{"formula": "Ca2MnN2", "sg": "I4/mmm, no. 139", "xc": "r²SCAN+rVV10", "largest atom-resolved magnetic moment [μ_B]": 3.13, "magnetic polarization J [T]": 0.00, "magnitude of the spin polarisation of the Fermi-level density of states [%]": 0.0, "energy of the lowest non-ferromagnetic order relative to the ferromagnetic state [meV per magnetic atom]": -7.9}
{"formula": "HfCoCuAl", "sg": "P3m1, no. 156", "xc": "r2SCAN", "largest atom-resolved magnetic moment [μ_B]": 1.30, "magnetic polarization J [T]": 0.21, "magnitude of the spin polarisation of the Fermi-level density of states [%]": 37, "energy of the lowest non-ferromagnetic order relative to the ferromagnetic state [meV per magnetic atom]": 7}